DFT results

* BaPdSn2Ge in #107: r2SCAN maximum ρλ over the transport axes 26.8 ×10⁻¹⁶ Ω m²
* Sr2Mg6Al in C2/m: r2SCAN small-sphere absorption in water over the 400–700 nm range 18 μm²/μm³, small-sphere absorption in water over the 700–1350 nm range 3.6 μm²/μm³
* Sc8CoIn3 in P63mc: r2SCAN electronic DOS at the Fermi energy 0.21 per eV per atom
* Y2Fe5C4 in #69: r2SCAN saturation magnetic polarisation Js 0.26 T, Fermi-level spin polarization -33 %
* EuSnI4 in #12: r2SCAN+rVV10 hull distance 5 meV per atom, cohesive energy (E_coh) 3.13 eV atom⁻¹, D_calc 5.11 g/cm³, formation energy with SOC -1.163 eV atom⁻¹
* C10H15NO in P21: r2SCAN+rVV10 shifted to the HSE06 gap direct optical absorption onset E_onset at 1 μm⁻¹ 6.03 eV, calculated optical absorption onset relative to Eg 0.19 eV, direct optical absorption onset E_onset at 10 μm⁻¹ 6.25 eV, direct optical absorption coefficient α at λ = 589 nm 0.00 per μm, theoretical maximum power conversion efficiency of a 0.5 μm thick solar cell from direct absorption 0.0 %
* NiSe2 in P-3m1: r2SCAN+rVV10 E_form -0.3 eV atom⁻¹ [experimental value: NiSe2 (Pa-3): formation enthalpy = -26 kcal/mol (298 K)]
* Ca2NbWN5 in #36: r2SCAN average volume of calcium atoms by Bader partitioning 12.1 Å³, average volume of niobium atoms by Bader partitioning 10.8 Å³, average volume of tungsten atoms by Bader partitioning 11.2 Å³, average volume of nitrogen atoms by Bader partitioning 15.3 Å³
* Ni2CuAl2 in #15: r2SCAN reflectivity at 450 nm 40 %, reflectivity at 550 nm 51 %, reflectivity at 633 nm 58 %, reflectivity at 650 nm 60 %
* HfZrV4 in #22: r2SCAN intraband plasma frequency 1.42 eV, rms band velocity at the Fermi level 1.15 ×10⁵ m/s, resistivity–mean free path product (ρλ) 32.1 ×10⁻¹⁶ Ω m², lowest plasma frequency ωp 1.09 eV, largest intraband plasma frequency 1.91 eV, ρ0λ along the best axis 19.3 ×10⁻¹⁶ Ω m²
* Ca2Sc2Bi2P in I4/mmm: r2SCAN+rVV10 Im ε_inter at ħω = 3 eV 13, Im ε_inter at ħω = 5 eV 6.3
* Tl2ZnVF6 in Fm-3m: HSE06 calculated minimum direct band gap 2.47 eV, calculated band gap including spin-orbit coupling 2.30 eV